First-principles data

transition-state theory on r²SCAN+rVV10 gives the reaction O-H* + MoO2Cl2 → O-MoO2Cl* + HCl at a full inhibitor layer of ethanethiol (bound by EtSH + OH* → C2H5S* + H2O; 4.5 per nm²), less one molecule per cell, on amorphous Al2O3 with 7.2 OH per nm² (1.11 nm² cell, gas at 10 Pa) (remark: not checked against measurements; one patch of a glass that a learned potential made; the slab has a lower form; with estimated vibrations) a log10(r_net / s⁻¹) per site at 250 °C, competing reactions neglected of 4.1, a log10(r_net / s⁻¹) per site at 400 °C, competing reactions neglected of 3.4 and a log10(r_net / s⁻¹) per site at 550 °C, competing reactions neglected of 2.6.
a collision-limit estimate on ωB97M(2)//PBE0-D3(BJ) gives the gas-phase reaction ZnMe2(NH2Me) → ZnMe2 + MeNH2 (remark: not checked against measurements; at the collision or kT/h limit) an upper bound on log10(k∞/s⁻¹) at 200 °C of 13.0.
GGA-PBEsol gives anatase-type TiO2 with Ti-site co-doping by 1 Mg and 2 Ta per 16 formula units (lowest arrangement found, stress-free, space group P-4m2, the ideal anatase cell's axes a ≤ b, single domain at 0 K and fixed strain) (remark: the same calculation in r2SCAN+rVV10 missed its lab check) an average total (electronic + ionic) dielectric constant of 50.3, a static dielectric constant along a of 63.2, a b-axis static dielectric constant of 63.2 and a total (ionic + electronic) dielectric constant in the c direction of 24.5.
ωB97M(2)//PBE0-D3(BJ) gives the gas-phase reaction BMe2Et → BMeEt + Me (remark: not checked against measurements) a BDE_298 of 437.3 kJ mol⁻¹.
ωB97M-V//ωB97X-D3(BJ) predicts that gaseous NiCl2(NHMe2) (name: dichloro(dimethylamine)nickel) (remark: the singlet is spin-contaminated, so the true gap may differ much) has an electronic energy difference (singlet minus triplet) of 0.44 eV.
r²SCAN predicts that an O atom (bonded to 1 In, 2 Ga and 1 Zn; 3.85 Å from the defect) at an O vacancy holding one H (charge +1; as H on metal; the missing O was bonded to 1 In, 1 Ga and 2 Zn; nearest metals Zn at 2.1 Å, Ga at 2.1 Å, In at 2.1 Å, Zn at 2.3 Å and Zn at 3.3 Å) in amorphous InGaZnO4 (a-InGaZnO4) (remark: such values missed their lab check; a learned potential made the glass) has a ¹⁷O quadrupole coupling C_Q (eQV_zz/h) of -1.77 MHz and an asymmetry η_Q of the quadrupole coupling tensor of 0.21.
r²SCAN+rVV10 predicts that a t-ZrO2 (001) slab in vacuum (P42/nmc, 2 cation layers) (indexed on a 3.6 × 3.6 × 5.2 Å cell, in-plane lattice relaxed, with areas as cut, bare) (remark: not checked against measurements) has a mean surface M–(μ_2-O) bond distance of 1.96 Å, an average Bader charge of 2-fold coordinated surface O of -1.23 e, a mean surface M–(μ_4-O) bond distance of 2.23 Å and an average Bader charge of 4-fold coordinated surface O of -1.38 e.
PW6B95-D3(BJ)//ωB97X-D3(BJ) gives the reactant-side complex (gas-phase ligand exchange, NbBr5 + AlCl3 → NbBr4Cl + AlBrCl2) (singlet) (remark: not checked against measurements) a ΔH_298 with respect to the isolated reactants of -63.1 kJ mol⁻¹.